First-principles data

HSE06 run on ZnO, Pb_Zn, charge +1, spin 1/2, about C3v symmetry, nucleus: Zn with 4 O at 1.96 to 2.02 Å, 5.19 Å from the atom with the most spin finished: quadrupole coupling eQVzz/h of ⁶⁷Zn = 7.89 MHz, field-gradient asymmetry η = 0.00, net spin on the atom (in its Voronoi cell) = 0.001 electrons
PBEsol on r2SCAN+rVV10 geometries run on free-standing HfO₂ slab (parent phase: polar orthorhombic Pca21, orientation: (100), cation layers: 6), polar c axis, coverage of 1 H₂O per 25 Å² on each face (remark: the same calculation in r2SCAN+rVV10 missed its lab check; the bare film is only metastable) finished: energy change from the bare film (per H2O taken up, negative if favorable) = -1.983 eV
r2SCAN run on Si dangling bond back-bonded to three O atoms near the SiO₂/Si(110) interface, 4.3 Å into the amorphous SiO2 from interface 2, total charge 0, reaction: Si-H + HCl → Si-Cl + H2 (remark: one path at one site in one model; not checked against measurements) finished: energy of the transition state relative to the neutral passivated site alone and HCl in the gas = 1.98 eV, energy of the final state relative to the neutral passivated site alone and HCl in the gas = -0.53 eV, reaction energy from separated reactants to separated products = -0.63 eV
RPBE//rev-vdW-DF2 run on AlH(CH₃)₂* → Al(CH₃)₂* + H* on Al₃Sc(111) (Al/Sc-terminated) with 2.5 nm⁻² of preadsorbed acetylacetonate, 2.03 nm² cell, acac: acetylacetonate (remark: this method puts whole depositions too far uphill) finished: reaction energy (each species adsorbed separately) = -0.68 eV
ωB97M-V/SMD//B3LYP-D4 run on first transition state in the aqueous oxidation of the Ge-Ge bond of Ge(OH)2-Ge on an edge of a ten-atom cage cut from germanium and capped with H, as on a (100) face (a cluster model of germanium) by HO2⁻, 3 further explicit waters, etchant at 1 mol/L, multistep oxidation; at this point: Ge-O forms finished: Ge-Ge Wiberg bond order (bond to the leaving group) = 0.93, intrinsic atomic orbital charge on the central Ge = 0.91 e, intrinsic atomic orbital charge on the leaving Ge = 0.03 e, Ge-O Wiberg bond order (forming bond) = 0.08
r2SCAN run on additional palladium atom in the amorphous Ru₅₀Ti₅₀ matrix, starting positions at the largest voids, after relaxation, mean over sites (remark: a learned potential made the glass) finished: Bader charge of Pd (at the easiest hop's saddle) = -1.05 e, Bader volume of Pd (at the easiest hop's saddle) = 19.7 Å³, magnetic moment of Pd (at the easiest hop's saddle) = 0 μB, distance from Pd to its nearest atom (at the easiest hop's saddle) = 2.39 Å
HSE06 run on AlN, Hf_Al-Zr_Al pair, charge -1, spin 1/2, about Cs symmetry, nucleus: N with 3 Al at 1.87 to 1.88 Å, 1 Hf at 2.14 Å and 1 Zr at 2.67 Å, 2.67 Å from the atom with the most spin finished: principal ¹⁴N hyperfine value (smallest in size) = -0.44 MHz, principal ¹⁴N hyperfine value (middle in size) = -1.07 MHz, principal ¹⁴N hyperfine value (largest in size) = 4.16 MHz, core-polarization part of the isotropic ¹⁴N hyperfine coupling = -1.53 MHz
ωB97M-V//r2SCAN+rVV10 run on Ge(111):H, reaction SiCl2(g) + H* → SiHCl2* (insertion in a surface bond) at a surface Ge atom, 1.25 nm² supercell (remark: not checked against measurements) finished: activation barrier (from the adsorbed state) = 0.64 eV, transition-state energy (relative to the separated reactants) = 0.32 eV, reverse barrier = 2.21 eV
HSE06 run on HfZrO4 in Pc, N on O's site next to Sc on Hf's site, polar orthorhombic phase, Hf and Zr in alternate (001) planes, charge +1, spin 1/2, on the O site with 2 Hf and 1 Zr at a mean 2.11 Å, about C1 symmetry, nucleus: Zr with 6 O at 2.04 to 2.24 Å and 1 N at 2.21 Å, 2.21 Å from the atom with the most spin (remark: the isotropic part is numerically unsure by about 3 MHz; the isotropic part lacks core polarization) finished: principal ⁹¹Zr hyperfine value (smallest in size) = 7.67 MHz, principal ⁹¹Zr hyperfine value (middle in size) = 8.00 MHz, principal ⁹¹Zr hyperfine value (largest in size) = 8.35 MHz
r2SCAN run on wurtzite CdS (P63mc) with Al on 1.39% of the Cd sites (2.8×10²⁰ cm⁻³), periodic array of neutral dopants, at the undoped r2SCAN+rVV10 lattice, no spin-orbit coupling (remark: the same calculation in HSE06 missed its lab check) finished: rise of the absorption edge (undoped host with as many electrons in rigid bands) = 0.768 eV, optical effective mass (undoped host with as many electrons in rigid bands) = 0.305 m_e, unscreened plasma energy (undoped host with as many electrons in rigid bands) = 1.12 eV
ωB97M-V//ωB97X-D3(BJ) run on gas-phase dissociation CoCp(PF3) → Co(PF3) + Cp (remark: not checked against measurements; spin-contaminated) finished: bond dissociation energy at 0 K = 4.00 eV
detailed balance with unit sticking on optB88-vdW//rev-vdW-DF2 run on Al(hfac)(CH3)2 adsorbed on Al/Cu-terminated η2-CuAl(001) (axes b < c < a), hfac: hexafluoroacetylacetonate (remark: the same calculation in rev-vdW-DF2 missed its lab check on binding energies) finished: log10 of the desorption rate constant in s⁻¹ (200 °C) = -12.1, log10 of the desorption rate constant in s⁻¹ (300 °C) = -6.4, log10 of the desorption rate constant in s⁻¹ (400 °C) = -2.5
r2SCAN run on wurtzite GaN in P63mc, Ge on Ga's site next to interstitial F, charge 0, Cs symmetry (remark: further local modes may be missing) finished: bond length F-Ge (at the defect) = 1.946 Å, net spin moment = 0 μB
PBEsol ΔSCF on r2SCAN+rVV10 geometries run on bare (110) face of GaAs, surface As atom (bonded to 3 Ga, and to Sn of the adsorbate; 0.4 Å below the adsorbate-free surface's top heavy atom) beside intact adsorbed Sn(NMe2)4, coverage 0.74 × 10¹⁴ cm⁻² (remark: its lab check passed, but had no case like this; partly dissociated, with a bond stretched by over 18%) finished: core-level As 3d5/2 binding-energy shift (relative to the substrate's own line) = -0.06 eV
transition-state theory on rev-vdW-DF2 on r2SCAN+rVV10 geometries run on one He atom on free-standing monolayer 1H-MoSe2 with O in place of one Se of the upper face (remark: not checked against measurements; rough, by a factor of ten or more; no tunnelling) finished: log10 of the rate of crossing the barrier through the sheet in s⁻¹ (per opening, from the gas at 1 bar, 25 °C) = -74.5, log10 of the rate of crossing the barrier through the sheet in s⁻¹ (per opening, from the gas at 1 bar, 400 °C) = -29.3
BEEF-vdW on rev-vdW-DF2 geometries run on adsorbate-free Rh(111) surface, ordered monolayer of the phosphonic acid C11H25O3P (R-PO(OH)2 → RPO3H* + ½ H2, R = undecyl), 4.02 molecules/nm², 1 per cell (remark: this kind of calculation missed its lab check; such changes were mostly too negative) finished: change in work function on coating = -1.13 eV